DFT results

formula	space group	method	magnetic moment per atom [μB per atom]
RbPu$_{2}$F$_{8}$	C2/m, monoclinic	r2SCAN	0.82